| Formula | Space group | System | Method | net spin magnetization summed over all Hf sites [electrons] | net spin magnetization summed over all O sites [electrons] | net spin magnetization summed over all Sc sites [electrons] | net spin magnetization summed over all W sites [electrons] |
|---|---|---|---|---|---|---|---|
| monoclinic HfO2 | P21/c | Sc on Hf's site next to W on Hf's site, charge -1, spin 1, about C1 symmetry | DD-PBE0 on HSE06 geometries | 0.06 | 0.43 | 0.00 | 1.50 |